Simulation summary

compound	symmetry	system	method	remark	result
lacunar spinel V₄GaSe₈	F-43m, no. 216	-	r2SCAN+D3(BJ)	-	density of states N(E) averaged over approximately EF ± 0.4 eV 0.401 states/eV per atom; spin polarisation in the vicinity of the Fermi level 19.99 %; largest on-site spin moment 1.359 μB
TaNb2WS8	P-6m2	P substituting for S (site 3 of 4), 1 in 32	r2SCAN+rVV10+SOC	doubtful: the cells may differ in a second way, such as a distortion that only some of them made, so their differences needn't come from the stated change	density of states N(E) averaged over approximately EF ± 0.4 eV 0.477 states/eV per atom
Ca₂IrPd₃Ga₄	C222, no. 21	-	PBEsol	-	density of states N(E) averaged over approximately EF ± 0.4 eV 0.429 states/eV per atom
Y₄Zn₃Al	Pmmm, no. 47	Ca_Y (next to 2 Al and 6 Zn), 1 in 16	HSE06	-	density of states N(E) averaged over approximately EF ± 0.4 eV 0.566 states/eV per atom
Ag₂ZnF₅	Cc, no. 9	In_Zn, 1 in 4	LDA	doubtful: the average over energy may be far from the value at the Fermi level itself, and can even change the other way	density of states N(E) averaged over approximately EF ± 0.4 eV 0.472 states/eV per atom
CaLa₂CoO₆	R-3, no. 148	Sr_La, 1 in 8	PBEsol	-	density of states N(E) averaged over approximately EF ± 0.4 eV 0.392 states/eV per atom; spin polarisation in the vicinity of the Fermi level -92.52 %; net spin magnetisation per cell 5 μB; largest on-site spin moment 0.925 μB
CrMnFeGa	F-43m, no. 216	Hᵢ×, 32-atom cell	SG4	-	density of states N(E) averaged over approximately EF ± 0.4 eV 0.947 states/eV per atom
Y₂NiAl₄Si₂	I4/mmm, no. 139	Ni_Si×, 36-atom cell	r2SCAN+rVV10	-	density of states N(E) averaged over approximately EF ± 0.4 eV 0.326 states/eV per atom
V6RhGa	Pm-3	Au substituting for Rh, 1 in 4	TM	-	density of states N(E) averaged over approximately EF ± 0.4 eV 1.156 states/eV per atom
Fe₂CoGaC	P2/m, no. 10	Zn_Ga, 1 in 6	HSE12s	-	density of states N(E) averaged over approximately EF ± 0.4 eV 0.194 states/eV per atom; spin polarisation in the vicinity of the Fermi level -21.07 %; net spin magnetisation per cell 48.83 μB; largest on-site spin moment 3.234 μB
Ba₂Pd₆AlB	C2/m, no. 12	-	vdW-DF3-opt1	-	density of states N(E) averaged over approximately EF ± 0.4 eV 0.382 states/eV per atom
ScZr3Zn8	P3m1	Mg substituting for Zr (next to 12 Zn and 4 Zr), 1 in 9	LDA	-	density of states N(E) averaged over approximately EF ± 0.4 eV 0.855 states/eV per atom